Simulation summary

Crystal & Case & Method & Remark & Result \\
\hline
bare Ru(0001) & F atom (bonded to 3 Ru of the surface; one of 3 alike) of the adsorbed product of the step WF4* → WF3* + F* (earlier: WF6 dissociates at its bond to F, then the fragment gives F to the face), coverage 0.99 per nm² & r2SCAN ΔSCF on r2SCAN+rVV10 geometries & its lab check passed, but had no case like this; the product may have lower forms & Fermi-referenced F 1s XPS binding energy calibrated to a single measured peak 683.15 eV \\
amorphous InGaZnO4 & O atom (bonded to 2 In and 1 Ga; to 2 In, 1 Ga and 1 Zn without the defect; 2.63 Å from the defect) at an O vacancy (charge 0; the missing O was bonded to 2 Ga and 1 Zn; nearest metals In at 2.1 Å, Zn at 2.1 Å, Ga at 2.2 Å, Ga at 2.9 Å and In at 3.2 Å) & LAK on r2SCAN geometries & such values missed their lab check; a learned potential made the glass & ¹⁷O quadrupole coupling constant (C_Q) 3.81 MHz \\